Simulation summary

orthorhombic ordered PbGe₃.₅Si₀.₅ [Imm2] by DFT-PBEsol => E_f 0.17 eV/atom
TiPtCu [P-6m2] by BLYP => computed energy gap 0.00 eV